compound  symmetry  case  functional  remark  result
Sc-Ti-Pb compound ScTi2Pb  Cmcm  -  DFT (PBEsol)  -  shear modulus 49 GPa; Young's modulus 124 GPa
D019 GaTi3  -  -  r²SCAN+rVV10  -  net magnetic moment 0.00 μB/atom
Ce2Te3  Pnma  (101) surface  r2SCAN meta-GGA  -  surface energy 0.49 J/m2
manganese scandium aluminum fluoride (MnSc8Al7F48)  P-1  -  r2SCAN meta-GGA  the magnetic order is undecided  net magnetic moment 0.06 μB/atom